First-principles data

When B on Si's site with added H near the interface of Si3N4 on Si(001) (0.7 Å into the Si from interface 1) is calculated with r2SCAN (remark: one site in one model; includes a wider rearrangement of the stack; not checked against measurements), the E_bind (EF at Si VBM, relative to interstitial H at 8.5 Å depth in Si, positive = bound) is 1.36 eV, the Eb (relative to H_i at 8.5 Å depth in Si, EF = EV + Eg/2 of Si, positive if bound) is 1.82 eV and the binding energy Eb vs. H_i located 8.5 Å into the Si (EF at the Si CBM, positive = bound) is 1.54 eV.